With r2SCAN, we obtain for Cl on O's site in amorphous InGaZnO4 (at an O site originally bonded to Ga at 1.83 Å, Ga at 1.85 Å, Zn at 1.96 Å) (remark: a learned potential made the glass; not checked against measurements; one site in one model) an energy of reaction of ½Cl2 with the oxygen vacancy of charge 0 to give a filled site of charge +1 (Fermi level at the bottom of the conduction band, negative if energetically favourable) of -2.42 eV and an energy of reaction of ½Cl2 with the oxygen vacancy of charge +2 to give a filled site of charge +1 (Fermi level at the bottom of the conduction band, negative if energetically favourable) of -2.16 eV.